Simulation summary

Task: estimate the PBE result for cubic ordered Sc3Mg0.5Cd0.5C in Fm-3m ((001) biaxial strain, ε∥ = +3%, ε⊥ = 0).
Answer: DOS near EF (about ±0.2 eV) 1.226 states/eV per atom, energy relative to the unstrained structure 19.48 meV atom⁻¹ and mean in-plane stress σ∥ (positive = tensile) 5.225 GPa

Q: What does LDA give for orthorhombic ordered Sn0.5Si0.5O2 in Cmmm (-1% (001) biaxial strain)?
A: The energy relative to the unstrained structure is 2.795 meV atom⁻¹ and the mean in-plane stress σ∥ (positive = tensile) is -4.678 GPa.

Task: estimate the EAM (force field) result for Ti2TaNi2Al11 in P4mm (+2% biaxial strain in the (100) plane).
Answer: volume per atom 16.2 Å^3/atom

Task: estimate the PBE result for MgF2 in Imma (started as Imma).
Answer: lowest Γ-point phonon frequency excluding acoustic modes (imaginary reported as negative) 42.88 cm-1 and ε∞ (isotropic average) 1.588
In the lab, MgF2 (rutile, P42/mnm) shows an electronic permittivity of 1.9.

Q: What does GFN1-xTB (tight binding) give for B1 SiC?
A: The E − E(R3m) is 826.6 meV atom⁻¹.

Q: What does r2SCAN0 give for triclinic LiHFePO5 in P-1 (ferromagnetic order)?
A: The calculated Eg is 4.73 eV.

Task: estimate the LDA result for a sheet of Pb2SeS.
Answer: ionization energy 4.51 eV

Task: estimate the PBEsol result for orthorhombic PtNiSi2 (platinum nickel silicide) in Pmn21 (at 3 gigapascals).
Answer: DOS near EF (about ±0.2 eV) 0.273 states/eV per atom

Task: estimate the r2SCAN result for orthorhombic ZnSiN2 (+0.5% (001) biaxial strain).
Answer: effective mass of electrons 0.34 m0

Task: estimate the PBE result for rhombohedral K2TiWO6 (potassium titanium tungsten oxide) in R3m.
Answer: effective mass of electrons 1.08 m0

Task: estimate the PBE result for Eu3InO in Pm-3m (remark: doubtful).
Answer: DOS near EF (about ±0.2 eV) 2.066 states/eV per atom and spin polarization P close to the Fermi level 57.13 %

Task: estimate the PBEsol result for an atomically thin sheet of ZrS2 (zirconium sulfide).
Answer: nearest-neighbor distance averaged over all atoms 2.547 Å, z_max − z_min of the atomic positions 2.899 Å, cell length a 3.628 Å and ⟨d⟩ from the S site to its 3 NNs 2.547 Å

Task: estimate the PBEsol result for fluorite-type Al2Pt (+2% (001) biaxial strain).
Answer: calculated density 7.937 g/cm³, nearest-neighbor distance averaged over all atoms 2.568 Å, shortest Pt nearest-neighbour distance 2.568 Å, largest Pt–ligand distance in the first coordination shell 2.568 Å and strain component in the direction normal to (001) -2.265 %
Measurements on unstrained Al2Pt (Fm-3m) find a density of 7.963 g/cm³ (X-ray).

Task: estimate the r2SCAN+D4 result for rhombohedral Ag2SiTeO6 in R3 (remark: doubtful: it includes the strain energy of another functional's geometry).
Answer: E_form -1.41 eV atom⁻¹

Task: estimate the PBEsol result for rhombohedral SnGeSi12 in R3m (+0.75% (0001) biaxial strain).
Answer: volume per atom 21.3 Å^3/atom

Q: What does PW91 give for rhombohedral CoHfGe2Si2 in R3m?
A: The E_form is -0.24 eV atom⁻¹.